DFT results

compound	symmetry	case	measured	functional	remark	conduction-band effective mass [mₑ]
HfGeO<sub>4</sub>	Cmmm	-	-	PBE	-	0.33
LiCrS<sub>2</sub>	C2/m	-	-	PBEsol	doubtful	0.67
cubic PbTiO<sub>3</sub>	Pm-3m	-	-	WC	doubtful	0.65
Ga<sub>2</sub>SeS	P6<sub>3</sub>mc	+1% uniaxial strain along [1-100]	-	mBJ	-	0.54
4H-SiC	P6<sub>3</sub>mc	-1.5% biaxial strain in the (0001) plane	unstrained SiC (4H, P63mc): electron mass 0.36 m_e (conductivity)	TASK	-	0.32
Ge3Si5	Amm2	-	-	WC	doubtful: the gap is so narrow that the bands may be inverted	0.33
Mg<sub>2</sub>ZnO<sub>3</sub>	P-3m1	-0.5% biaxial strain in the (11-20) plane	-	PBEsol	-	0.31
AlGaP<sub>2</sub>	P3m1	-	-	PBE	-	0.35
Sr<sub>2</sub>ZrSnO<sub>6</sub>	Fm-3m	-	-	mBJ	-	0.45
SrFI	P6<sub>3</sub>/mmc	-	-	PBE	-	0.40
SiGeP<sub>2</sub>O	P2<sub>1</sub>	-	-	rSCAN	-	0.43
MgCaO<sub>2</sub>	R-3m	+2% biaxial strain in the (11-20) plane, other dimensions held	-	PBEsol	-	0.35